## (CH3)2NNH2 adsorbed on Mo(110) precovered with 2.7 CH2CHCH2 per nm², 1.12 nm² cell
rev-vdW-DF2 results
d_min(N–Mo), adsorbate N to surface Mo: 2.34 Å
C–N bond distance in the adsorbate: 1.46 Å
nitrogen–nitrogen bond length in the adsorbate: 1.45 Å